DFT results

According to GFN1-xTB (tight binding), ordered InP$_{0.8}$Sb$_{0.2}$ (space group I$\bar{4}$) has a frequency of the lowest Γ-point optical mode (negative values denote imaginary frequencies) of 41.65 cm-1.
At the r2SCAN level, WNi4 (space group I4/m) (+2.4% uniaxial strain along [110], other dimensions held) shows a frequency of the lowest Γ-point optical mode (negative values denote imaginary frequencies) of 171.2 cm-1.